## Ru$_2$LaSb$_2$ (I4/mmm), (101) slab, 8.2 Å film
r2SCAN results
E$_{surf}$: 1.27 J/m2

## Mg4Zn3 (P63/m), (0001) surface, 11.5 Å film
vdW-DF-cx results
remark: doubtful: it includes the strain energy of another functional's geometry
E$_{surf}$: 0.80 J/m2

## TiSi$_2$C$_3$ (Imm2), (010) slab, 9.6 Å film
BLYP results
remark: doubtful: it includes the strain energy of another functional's geometry
E$_{surf}$: 2.13 J/m2

## InTeS (Cmcm), (100) surface, 7.8 Å film
SevenNet-0 (machine-learned potential) results
E$_{surf}$: 0.37 J/m2

## Mo$_6$Ta$_2$Ti (P-31m), (10-10) slab, 13.3 Å film
PBEsol results
E$_{surf}$: 2.97 J/m2

## PdCoZr$_4$ (P4/mcc), (110) slab, 9.1 Å film
r2SCAN results
E$_{surf}$: 1.61 J/m2

## Al$_3$CoLa$_3$Si$_2$ (P-62m), (10-10) slab, 18.4 Å film
SCAN+rVV10 results
remark: doubtful: it includes the strain energy of another functional's geometry
E$_{surf}$: 1.19 J/m2

## PdHfSi (P-62m), (10-10) slab, 7.6 Å film
HSE06 results
remark: doubtful: it includes the strain energy of another functional's geometry
E$_{surf}$: 2.05 J/m2

## Sc$_2$PBi (R-3m), (11-20) slab, 5.7 Å film
PET-OMAD-S (machine-learned potential) results
E$_{surf}$: 1.27 J/m2

## RhNiCu2 (I-4m2), (100) surface, 5.5 Å film
PET-OMat-S (machine-learned potential) results
E$_{surf}$: 1.95 J/m2

## BiAgSrBa (F-43m), (110) slab, 5.7 Å film
r2SCAN results
E$_{surf}$: 0.47 J/m2

## BaB$_6$ (Pm-3m), (110) slab, 12.0 Å film
PBEsol results
E$_{surf}$: 2.83 J/m2

## CdC4N2H4Cl2 (C2/m), (100) surface, 17.3 Å film
r2SCAN results
E$_{surf}$: 0.08 J/m2

## VPbO$_3$Cl (Pnma), (001) slab, 10.7 Å film
PBEsol results
E$_{surf}$: 0.20 J/m2

## Zn$_3$Ca$_2$Ge (Pmc2$_1$), (110) slab, 3.8 Å film
BEEF-vdW results
remark: doubtful: it includes the strain energy of another functional's geometry
E$_{surf}$: 0.91 J/m2

## TaW4Mo4 (I4/mmm), (100) surface, 4.7 Å film
EAM (force field) results
E$_{surf}$: 2.55 J/m2

## MnRuNiGa (F-43m), (110) surface, 8.3 Å film
MACE-MPA-0 (machine-learned potential) results
E$_{surf}$: 1.71 J/m2

## Ru$_2$SrGe$_2$ (Fddd), (001) slab, 9.7 Å film
r2SCAN results
E$_{surf}$: 2.14 J/m2

## RuSbP (Pmn2$_1$), (110) slab, 10.6 Å film
PBEsol results
E$_{surf}$: 1.31 J/m2

## Ag$_2$GeS$_2$Te (Imm2), (100) slab, 4.1 Å film
HISS results
remark: doubtful: it includes the strain energy of another functional's geometry
E$_{surf}$: 0.22 J/m2

## Sn$_3$ZnMg$_4$ (P4/mmm), (110) slab, 6.8 Å film
r2SCAN results
E$_{surf}$: 0.55 J/m2

## Y3AsS2 (P-3m1), (11-20) surface, 9.8 Å film
r2SCAN+SOC results
remark: doubtful: it includes the strain energy of another functional's geometry
E$_{surf}$: 1.25 J/m2

## CoLaO$_3$ (Pnma), (100) slab, 8.0 Å film
PBEsol results
remark: doubtful
E$_{surf}$: 1.21 J/m2

## Cu$_2$YLaO$_4$ (P-3m1), (11-20) slab, 3.7 Å film
PBEsol results
E$_{surf}$: 0.68 J/m2

## Ti6GaC (R-3), (11-20) surface, 7.7 Å film
HSE06 results
remark: doubtful: it includes the strain energy of another functional's geometry
E$_{surf}$: 2.24 J/m2

## TiNiZnIn (F-43m), (110) surface, 8.7 Å film
WC results
E$_{surf}$: 1.48 J/m2

## Ca2LaIr (Pnma), (001) surface, 9.8 Å film
r2SCAN results
E$_{surf}$: 0.77 J/m2

## LaNiCuSi2 (I-4m2), (100) surface, 4.1 Å film
r2SCAN results
E$_{surf}$: 1.49 J/m2

## Au$_4$Ca$_3$Ge$_2$ (C2/m), (110) slab, 8.2 Å film
PBEsol results
E$_{surf}$: 1.03 J/m2

## RuMgO$_4$ (P2$_1$/c), (001) slab, 10.0 Å film
WC results
remark: doubtful: it includes the strain energy of another functional's geometry
E$_{surf}$: 1.21 J/m2

## Ta5Mo4Co (P4/mmm), (110) surface, 4.5 Å film
PBEsol results
E$_{surf}$: 2.87 J/m2

## AlIrU (P-62m), (10-10) slab, 17.7 Å film
r2SCAN results
remark: doubtful: it includes the strain energy of another functional's geometry
E$_{surf}$: 1.70 J/m2